Calculated properties

## Ce2Fe17N3 (R-3m, No. 166)
r2SCAN meta-GGA results
magnetic moment: 1.97 μ_B/atom

## LaYNi2Al4 (Amm2, No. 38)
r2SCAN meta-GGA results
Ni 3d orbital occupancy per atom: 8.9
occupied Ni 3d band center relative to the Fermi level: -2.14 eV
Al 3p orbital occupancy per atom: 2.3
occupied Al 3p band center relative to the Fermi level: -2.81 eV

## W2Cr3Ge (R-3m, No. 166)
r2SCAN meta-GGA results
Vzz at the W nucleus: -9.82 ×10²¹ V/m²
EFG asymmetry parameter η at the W site: 0.07
Vzz at the Cr nucleus: 5.38 ×10²¹ V/m²
EFG asymmetry parameter η at the Cr site: 0.51
magnitude of CQ(Cr): 19.5 MHz
highest ν_NQR(Cr): 10.2 MHz

## K3GdF6 (P2_1/c, No. 14)
r2SCAN meta-GGA results
minimum gadolinium–fluorine bond distance d_min: 2.21 Å
minimum potassium–fluorine bond distance d_min: 2.56 Å

## SrHf15O31 (P1, No. 1)
r2SCAN meta-GGA results
convex hull distance ΔE_hull: 69 meV atom⁻¹
cohesion energy: 7.66 eV per atom
mass density: 9.59 g/cm³
formation energy with SOC: -3.712 eV per atom

## BaLa2TeO7 (P2_1/c, No. 14)
r2SCAN meta-GGA results
avg. Bader vol. (Ba): 22.8 Å³
avg. Bader vol. (La): 18.0 Å³
avg. Bader vol. (Te): 8.4 Å³
avg. Bader vol. (O): 13.7 Å³

## Y3AsTe2 (C2/m)
HSE06 hybrid DFT results
computed fundamental gap including spin–orbit effects: 0.00 eV

## La2Fe2Ga2C (C2/m)
r2SCAN meta-GGA results
maximum spin moment within an atomic sphere: 2.15 μ_B

## triple perovskite LiBa3Os2O9
r2SCAN meta-GGA results
d(log moment)/d(log volume): 0.05
bulk modulus: 93.7 GPa

## Ti3Cu4Ga2 (C2/m, No. 12)
r2SCAN meta-GGA results
Drude plasma frequency: 3.91 eV
square root of the mean-square Fermi velocity: 4.12 ×10⁵ m/s
ρλ: 13.9 ×10⁻¹⁶ Ω m²
lowest free-carrier plasma energy: 2.49 eV
largest intraband plasma frequency: 5.78 eV
figure of merit ρλ along the optimal transport axis: 6.87 ×10⁻¹⁶ Ω m²

## La2Rh4PdSn3 (P-4m2, No. 115)
r2SCAN meta-GGA results
La 5d orbital occupancy per atom: 2.0
occupied La 5d band center relative to the Fermi level: -2.54 eV
La 4f orbital occupancy per atom: 0.2
occupied La 4f band center relative to the Fermi level: -1.77 eV
Rh 4d orbital occupancy per atom: 8.4
occupied Rh 4d band center relative to the Fermi level: -2.23 eV

## Ag3Zn4 (I4/mmm, No. 139)
r2SCAN meta-GGA results
CIE 1976 lightness: 87
CIELAB a*: 0.00
color parameter b*: 1
CIELAB chroma C*: 1

## CaPt2AuO6 (Cmmm, No. 65)
r2SCAN meta-GGA results
average net Bader charge per Ca atom: 1.61 e
average net Bader charge per Pt atom: 1.50 e
average net Bader charge per Au atom: 1.07 e
average net Bader charge per O atom: -0.95 e

## Lu2NiSn6 (Cmmm, No. 65)
r2SCAN meta-GGA results
minimum nickel–tin bond distance d_min: 2.67 Å
shortest Sn–Sn distance: 2.94 Å
minimum lutetium–tin bond distance d_min: 3.12 Å

## AgAu3Sn3 (R-3, No. 148)
r2SCAN meta-GGA results
computed fundamental gap including spin–orbit effects: 0.00 eV

## Sc2Co12As7 (P-6, No. 174)
r2SCAN meta-GGA results
magnetic moment: 0.44 μ_B/atom